DFT results

| Compound | Space group | System | Theory | Remark | Substitution energy [eV] |
|---|---|---|---|---|---|
| VMo₄GeSi₂ | No. 15 | Al replacing Ge, substituted fraction x = 1/4 | r2SCAN | - | -0.45 |
| ordered Hf₀.₅Ti₀.₅VGe | No. 107 | Nb replacing vanadium, substituted fraction x = 1/10 | r2SCAN | - | 0.07 |
| TaNbO5 | C2 | Cl substituting for O (site 1 of 6), 1 in 20 | SevenNet-0+D3(BJ) (machine-learned potential) | - | 2.98 |
| ordered Ta₀.₅Nb₀.₅MoS₄ | No. 25 | Fe replacing Nb, substituted fraction x = 1/4 | LDA | doubtful: it includes the strain energy of another functional's geometry | 1.07 |